At the r2SCAN molecular dynamics level, the recoil ejection of MgCl from the surface of initially bare MgO(100), then modified (O replaced by 2 Cl: 0.7 per nm²) (kick along the outward normal to the group MgCl as a whole with ligands that it shared with its neighbours, which has 4 Mg-O and 3 Cl-Mg bonds to the surface and whose Mg lies 2.45 Å below the highest atom, 1.41 nm² cell at 0 K, one trajectory after a recoil of 15.18 eV) shows a greatest force pulling the MgCl back of 4.30 eV/Å, a rise of the MgCl at the greatest force of 1.48 Å, an angle of its flight from the normal (as the MgCl comes clear) of 50 degrees, a kinetic energy of its lateral motion (as the MgCl comes clear) of 0.96 eV, a kinetic energy of its rotation and vibration (as the MgCl comes clear) of 1.76 eV and a kinetic energy of the slab (as the MgCl comes clear) of 1.16 eV.